Computed values

[r2SCAN+rVV10] Tl4TeSe2 [Cmcm]: E_f = -0.34 eV atom⁻¹
[r2SCAN meta-GGA] Ce2PH2I [P-3m1]: E_f = -1.28 eV atom⁻¹
[r2SCAN+rVV10] W3MoSe2S6 [P-6m2]: E_f = -0.85 eV atom⁻¹
[r2SCAN+rVV10] Cs4Re6Se13 [C2/c]: E_f = -0.79 eV atom⁻¹
[r2SCAN meta-GGA] CoPt3 [I4/mmm]: E_f = -0.09 eV atom⁻¹
[r2SCAN meta-GGA] Ca2N2I [C2/c]: E_f = -1.10 eV atom⁻¹
[r2SCAN+rVV10] C22H28MgN2O10 [P-1]: E_f = -0.49 eV atom⁻¹
[r2SCAN meta-GGA] potassium aluminum tetrafluoride [P21/m]: E_f = -3.65 eV atom⁻¹
[r2SCAN meta-GGA] CsTlCaF6 [Imma]: E_f = -2.96 eV atom⁻¹
[r2SCAN+rVV10] C10H11MnO3 [P21/m]: E_f = -0.27 eV atom⁻¹
[r2SCAN meta-GGA] Mg6RhPt5 [Cmmm]: E_f = -0.85 eV atom⁻¹
[r2SCAN meta-GGA] La2NiSi2 [C2/m]: E_f = -0.76 eV atom⁻¹